Measurements on unstrained InP (F-43m) find a density of 4.8 g/cm³ (given as specific gravity). With DFT (PBEsol), we obtain for indium monophosphide (+1% biaxial strain in the (001) plane) a density of 4.748 g/cm³, a mean distance to the nearest neighbour of 2.549 Å, a shortest distance from P to its first shell of neighbours of 2.549 Å, a longest distance from P to its first shell of neighbours of 2.549 Å and a strain normal to the (001) plane of -1.128 %.
Experimentally, In2O3 (Ia-3) has a density of 7.18 g/cm³ (bcc) and a = 10.118 Å (bcc cubic). Calculations on bixbyite In2O3 in Ia-3 with DFT (PBEsol) yield a density of 7.029 g/cm³, a mean distance to the nearest neighbour of 2.143 Å, a lattice constant a of 10.16 Å and a mean distance from the In site to its 6 nearest neighbours of 2.189 Å.